Calculated properties

We ran r2SCAN on CsK3Sc4Te8 (#44) and found that its formation energy is -1.48 eV atom⁻¹.
When MgSO4 (magnesium sulfate) (#141) is calculated with SevenNet-0+D3(BJ) (machine-learned potential), the formation energy is -2.04 eV atom⁻¹. Experimentally, MgSO4 (phase not stated) has a formation enthalpy of -1263.6 kJ/mol.
When LaAuCu2 (Cmcm) is calculated with PET-MAD-S 1.6 (machine-learned potential), the formation energy is -0.39 eV atom⁻¹.
When AlGeTe3 (P-31m) is calculated with r2SCAN-L (remark: doubtful: it includes the strain energy of another functional's geometry), the formation energy is -0.29 eV atom⁻¹.
We ran rSCAN on AsAuBaPtSb (#129) (remark: doubtful: it includes the strain energy of another functional's geometry) and found that its formation energy is -0.76 eV atom⁻¹.
We ran r2SCAN+SOC on W5Ag2 (C2/m) (remark: doubtful: it includes the strain energy of another functional's geometry) and found that its formation energy is 0.37 eV atom⁻¹.
When AlCaGa3 (#107) is calculated with OFR2 (remark: doubtful: it includes the strain energy of another functional's geometry), the formation energy is -0.35 eV atom⁻¹.
We ran SevenNet-l3i5 (machine-learned potential) on La4Y4BiSb3 (I4mm) and found that its formation energy is -0.86 eV atom⁻¹.
When CaRh2GaGe (I4mm) is calculated with PBEsol, the formation energy is -0.77 eV atom⁻¹.
When Hf2N2Se (#71) is calculated with r2SCAN+D3(BJ) (remark: doubtful: it includes the strain energy of another functional's geometry), the formation energy is -1.88 eV atom⁻¹.
We ran LAK on CaCdRb4Sn2 (#12) (remark: doubtful: it includes the strain energy of another functional's geometry) and found that its formation energy is -0.21 eV atom⁻¹.
When Al2As2GaIn3Sb4 (#1) is calculated with MS2 (remark: doubtful: it includes the strain energy of another functional's geometry), the formation energy is -0.20 eV atom⁻¹.